- rhombohedral PtNiF₆ [R3̄]: WC maximum local spin moment 1.650 μB
- monoclinic Cs₄H₄TeS₃ [Cm], fixed Rb₄H₄TeS₃ cell: DD-PBE0 theoretical direct band gap 2.913 eV
- cubic Co₄IrNb [F4̄3m]: PBEsol theoretical band gap 0.00 eV
- tetragonal V₂Ta₂Si₄SbP₃ [I4mm]: PBEsol+DMFT largest paramagnetic-state d-shell local moment at long times 0.114 μB, maximum equal-time d-shell moment 1.801 μB, quasiparticle mass renormalisation 1.101
- trigonal CoFe₂ [P3̄m1], under biaxial strain of +3% in the (0001) plane, other dimensions fixed: PET-OMat-S (machine-learned potential) lowest Γ-point phonon frequency excluding acoustic modes (imaginary reported as negative) 172.2 cm-1
- monoclinic InCoSi [P2₁/m], (010) plane strained biaxially by +2%: r2SCAN distance from Si to its farthest first-shell neighbor 2.531 Å, strain along the (010) plane normal -1.885 %
- orthorhombic Mg₄S₂SeTe [Amm2]: r2SCAN reciprocal of the direction-averaged inverse hole effective mass 0.548 m_0
- ScPt3Al2 [P4/mmm], on the lattice of ScIr3Al2: HISS DOS within ~0.2 eV of E_F 0.329 states/eV per atom
- hexagonal Ni₂Ge [P6₃/mmc]: HISS theoretical band gap 0.00 eV
- V5RuGe2 [P-4m2]: PBEsol DOS within ~0.2 eV of E_F 0.523 states/eV per atom, G_Hill 123.0 GPa, E_VRH 311.3 GPa, elastic stiffness constant C11 394.6 GPa, elastic stiffness constant C12 135.3 GPa, elastic stiffness constant C13 122.3 GPa
- trigonal ZrMgTeO₆ [P312], (112̄0) plane strained biaxially by +3%: r2SCAN lowest Γ-point phonon frequency excluding acoustic modes (imaginary reported as negative) 62.84 cm-1
- orthorhombic TiC [Immm], fixed TiB cell: v2-sregTM theoretical band gap 0.00 eV
- Mg2SiSe4 [Fd-3m]: PBEsol bulk modulus B 64 GPa
- K2SnSeTe [P21/m]: PBEsol reciprocal of the direction-averaged inverse hole effective mass 0.384 m_0, G_Hill 7.05 GPa, E_VRH 18.30 GPa, max. Γ phonon freq. (computed cell) 216.7 cm-1, Poisson's ratio (Hill) 0.298, polycrystalline longitudinal elastic wave velocity v_l 2.644 km s⁻¹
- AgCd2GaSe4 [Pmn21], on the lattice of AgCd2GaS4: r2SCAN lowest Γ-point phonon frequency excluding acoustic modes (imaginary reported as negative) -25.93 cm-1
- NaRbO2 [Imm2]: HSE06 theoretical direct band gap 3.459 eV
- CsZnBiF6 [P312], -1.5% biaxial strain in the (10-10) plane: r2SCAN mean atomic volume 20.7 Å3/atom
- Hf2PbGeO8 [Cmmm]: HSE06 theoretical direct band gap 2.509 eV
- YNi4Sn [Cmmm]: HSEsol DOS within ~0.4 eV of E_F 0.496 states/eV per atom
- monoclinic Al₂Ga₂P₃Sb [C2], at a pressure of 3 GPa: DD-RSH-CAM theoretical band gap 1.69 eV
- hexagonal SnLiP [P6₃mc]: PET-OMat-S (machine-learned potential) mean atomic volume 20.6 Å3/atom
- AsSe3S2F [P1]: r2SCAN+D3(BJ) mean atomic volume 25.0 Å3/atom
- orthorhombic Ti₂ZrTaN₄ [Pmm2]: SevenNet-l3i5 (machine-learned potential) bulk modulus B 314 GPa
- SbAsTeSe2 [Cm]: r2SCAN+D3(BJ) ρ_calc 5.743 g/cm³, average nearest-neighbor distance ⟨d_NN⟩ 2.623 Å, lattice parameter a 14.20 Å, cell parameter along the b axis 3.976 Å, length of lattice vector c 9.955 Å, conventional unit-cell parameter β 97.09 deg